Simulation summary

formula, space group, functional, density [g cm⁻³]
Na7O6P, Pna21, PBEsol, 2.51